DFT results

Pt substituting for Pd in PdPb2 (I4/mcm) (1 in 8) was studied in r²SCAN, where its density of states within about 0.4 eV of the Fermi energy equals 0.455 states/eV per atom.

Within r²SCAN, the (11-20) surface of NiAs-type CrTe (P63/mmc) (6.1 Å film) is found to have a density of states within about 0.4 eV of the Fermi energy of 0.355 states/eV per atom, a spin polarisation near the Fermi level of 82.05 % and a maximum site-projected spin moment of 3.724 μB.

Within PBEsol, a neutral molybdenum-site vacancy (V_{Mo}) in ordered W0.5Mo0.5B2 (P-3m1) (periodic cell with 48 atoms) is found to have a density of states within about 0.4 eV of the Fermi energy of 0.274 states/eV per atom.

Within optB88-vdW, a neutral W interstitial in NbWS4 (P-6m2) (24-atom cell) (remark: doubtful) is found to have a density of states within about 0.4 eV of the Fermi energy of 0.355 states/eV per atom.

Arsenic substituting for silicon (As_{Si}) (site 3 of 3) in ordered Zr0.25Ti0.75Si (Cmc2_1) (substitution level 1/16) was studied in PBE, where its density of states within about 0.4 eV of the Fermi energy equals 0.418 states/eV per atom.

BiSb3Te6 (Cm) was studied in PBEsol, where its density of states within about 0.4 eV of the Fermi energy equals 0.176 states/eV per atom.

Within r²SCAN, LaPt5 (P6/mmm) is found to have a density of states within about 0.4 eV of the Fermi energy of 0.610 states/eV per atom.

Within PBE, C15 CaNi2 (Fd-3m) is found to have a density of states within about 0.4 eV of the Fermi energy of 0.797 states/eV per atom.

Within r²SCAN, a neutral Hf-on-Ti antisite (site 1 of 3) in Hf4Ti3IrSi8 (Pm) (32-atom cell) is found to have a density of states within about 0.4 eV of the Fermi energy of 0.400 states/eV per atom.

CoO2Pd delafossite was studied in LDA (remark: doubtful), where its density of states within about 0.4 eV of the Fermi energy equals 0.306 states/eV per atom.

A neutral Mg vacancy (site 3 of 3) in Mg5S4Te (R-3m) (30-atom cell) was studied in PBE, where its density of states within about 0.4 eV of the Fermi energy equals 0.164 states/eV per atom.

Within WC, lead substituting for indium (Pb_{In}) in InLaPt (P-62m) (doped with 11.1% lead) is found to have a density of states within about 0.4 eV of the Fermi energy of 0.605 states/eV per atom.

Within PBEsol, carbon substituting for nitrogen (C_{N}) in Ga2NP (R3m) (substitution level 1/7) is found to have a density of states within about 0.4 eV of the Fermi energy of 0.102 states/eV per atom.

A neutral Ta vacancy in TiTaAlC (P-3m1) (32-atom cell) was studied in PBE, where its density of states within about 0.4 eV of the Fermi energy equals 0.377 states/eV per atom.

Within PBE+D3(BJ), indium substituting for niobium (In_{Nb}) in NbSe3TeW (P3m1) (substitution level 1/4) (remark: doubtful: the average over energy may be far from the value at the Fermi level itself, and can even change the other way) is found to have a density of states within about 0.4 eV of the Fermi energy of 0.341 states/eV per atom.

Within PBE, PtSTe (P3m1) is found to have a density of states within about 0.4 eV of the Fermi energy of 0.276 states/eV per atom.

Within PBEsol, Fe2CoRh (Fm-3m) (remark: doubtful) is found to have a density of states within about 0.4 eV of the Fermi energy of 0.878 states/eV per atom.

Within PBE, Al3CuNiPt (I4/mmm) is found to have a density of states within about 0.4 eV of the Fermi energy of 0.272 states/eV per atom.

A neutral mercury interstitial (Hg_{i}) in BaHg (Pm-3m) (periodic cell with 32 atoms) was studied in SCAN, where its density of states within about 0.4 eV of the Fermi energy equals 0.693 states/eV per atom.

Within PBE, a sheet of ZrTiTeSe3 is found to have a density of states within about 0.4 eV of the Fermi energy of 0.264 states/eV per atom and an alloy formation energy referenced to the corresponding ZrTiSe4 and ZrTiTe4 sheets of -8.221 meV atom⁻¹.

Within RPBE, cubic CTi is found to have a density of states within about 0.4 eV of the Fermi energy of 0.154 states/eV per atom.

Within PBEsol, a neutral C vacancy in Si2CGe (R3m) (28-atom cell) is found to have a density of states within about 0.4 eV of the Fermi energy of 0.174 states/eV per atom.

Within rSCAN, I substituting for S (site 3 of 3) in Pd4Se3S5 (R3) (20% I) is found to have a density of states within about 0.4 eV of the Fermi energy of 0.588 states/eV per atom.

Within vdW-DF-cx, vanadium substituting for titanium (next to 3 C and 3 N) in CHfN2Ti2 (P3m1) (doped with 12.5% vanadium) is found to have a density of states within about 0.4 eV of the Fermi energy of 0.379 states/eV per atom.

Neutral germanium on the silicon site (Ge_{Si}) (next to 5 Ge, 2 Mo and 3 W) in ordered W0.5Mo0.5GeSi (Cm) (periodic cell with 36 atoms) was studied in r²SCAN, where its density of states within about 0.4 eV of the Fermi energy equals 0.157 states/eV per atom.

Within PBE, a neutral germanium-site vacancy (V_{Ge}) (8-fold site) in orthorhombic Ge2Mo (periodic cell with 24 atoms) is found to have a density of states within about 0.4 eV of the Fermi energy of 0.445 states/eV per atom.

The (010) surface of CrAs (Pnma) (3.6 Å film) was studied in r²SCAN, where its density of states within about 0.4 eV of the Fermi energy equals 0.308 states/eV per atom, its spin polarisation near the Fermi level equals 88.46 % and its maximum site-projected spin moment equals 3.302 μB.

Within RPBE, CTi2 (I4_1/amd) is found to have a density of states within about 0.4 eV of the Fermi energy of 0.520 states/eV per atom.

Within LDA, gallium substituting for titanium (Ga_{Ti}) in MoS2Te2Ti (P3m1) (substitution level 1/4) is found to have a density of states within about 0.4 eV of the Fermi energy of 0.333 states/eV per atom.

A neutral H interstitial in Cu (Fm-3m) (27-atom cell) was studied in PBEsol, where its density of states within about 0.4 eV of the Fermi energy equals 0.286 states/eV per atom.

Within LDA, AlAuGa (I-4m2) (with +4.5% equibiaxial strain applied parallel to (001)) is found to have a density of states within about 0.4 eV of the Fermi energy of 0.298 states/eV per atom.

ordered NbS1.25Se0.75 (P3m1) was studied in LDA (remark: doubtful: the average over energy may be far from the value at the Fermi level itself, and can even change the other way), where its density of states within about 0.4 eV of the Fermi energy equals 0.703 states/eV per atom.